Simulation summary

crystal  space group  case  functional  remark  result
InAlO3  R3c  -  LDA  -  harmonic mean of the directional hole effective masses 2.707 m₀
Zn4Se3Te  P1, No. 1  -  LDA  -  harmonic mean of the directional hole effective masses 0.232 m₀
SnGeSi8  P1, No. 1  -  PBEsol  -  harmonic mean of the directional hole effective masses 0.195 m₀; arithmetic mean of the Voigt and Reuss shear moduli 54.95 GPa; VRH-averaged elastic modulus E 135.3 GPa; highest phonon frequency at q = 0 for the cell used in the calculation 491.7 cm-1; energy relative to the composition-weighted average of GeSi4 and SnSi4 in their C2 forms 3.314 meV per atom; Poisson's ratio (Voigt–Reuss–Hill average) 0.231
2H-CdI2  P-3m1  sheet, 1 layer  LDA  -  harmonic mean of the directional hole effective masses 0.685 m₀
zinc gallium sulfide  R-3m, No. 166  isolated sheet, 2L  LDA  -  harmonic mean of the directional hole effective masses 0.565 m₀
In3P2As  Imm2  -  PBEsol  doubtful: the gap is so narrow that the bands may be inverted  harmonic mean of the directional hole effective masses 0.050 m₀
Al2ScYN4  Pmmm, No. 47  -  LDA  -  harmonic mean of the directional hole effective masses 0.303 m₀; highest phonon frequency at q = 0 for the cell used in the calculation 736.5 cm-1
Al2CS  P3m1  -  PBEsol  -  harmonic mean of the directional hole effective masses 0.525 m₀; arithmetic mean of the Voigt and Reuss shear moduli 59.12 GPa; VRH-averaged elastic modulus E 147.3 GPa; C11 221.8 GPa; C12 69.77 GPa
Bi2Br3I3  Cm  sheet, 1 layer  PBE+D3(BJ)  doubtful  harmonic mean of the directional hole effective masses 3.000 m₀
Al4YN5  Immm, No. 71  -  LDA  -  harmonic mean of the directional hole effective masses 0.442 m₀
CsRbK2Se6  Cm  -  r²SCAN  -  harmonic mean of the directional hole effective masses 1.517 m₀
Ga2TeSe  P63mc  sheet, 2 layers  GLLB-SC  -  harmonic mean of the directional hole effective masses 0.210 m₀
CdZnSe2O6  P2_1/c, No. 14  -  PBEsol  -  harmonic mean of the directional hole effective masses 2.399 m₀; energy relative to the composition-weighted average of CdSeO3 and ZnSeO3 in their Pnma forms 1.870 meV per atom
Cd4Zn2Se3Te3  Cm, No. 8  -  PBEsol  doubtful: the gap is so narrow that the bands may be inverted  harmonic mean of the directional hole effective masses 0.128 m₀
InOBr  Pmmn  sheet, 2 layers  r2SCAN+rVV10  doubtful  harmonic mean of the directional hole effective masses 1.305 m₀
Ga2AlBAs4  Pm  -  LDA  -  harmonic mean of the directional hole effective masses 0.156 m₀
NiCoVSi3  R3m, No. 160  -  PW91  doubtful  harmonic mean of the directional hole effective masses 1.508 m₀
WMoPbBaO8  I-4, No. 82  -  LDA+U  -  harmonic mean of the directional hole effective masses 2.178 m₀; energy relative to the composition-weighted average of Pb2MoWO8 and Ba2MoWO8 in their I-4 forms 5.430 meV per atom
Cd3Br4Cl2  P-1  sheet, 1 layer  r2SCAN+D3(BJ)  doubtful  harmonic mean of the directional hole effective masses 1.442 m₀
HgCd3Se2S2  Pm, No. 6  -  PBE+D3  -  harmonic mean of the directional hole effective masses 0.131 m₀
ZrHf3Sr4O12  P4/m, No. 83  -  r²SCAN  doubtful  harmonic mean of the directional hole effective masses 2.507 m₀
ZnMg2Cl6  C2/m, No. 12  -  LDA  -  harmonic mean of the directional hole effective masses 1.256 m₀
zircon lutetium vanadate  -  -  PBEsol  doubtful  harmonic mean of the directional hole effective masses 7.234 m₀
Al3Ga2Sc3N8  Pm, No. 6  -  r²SCAN  doubtful  harmonic mean of the directional hole effective masses 4.469 m₀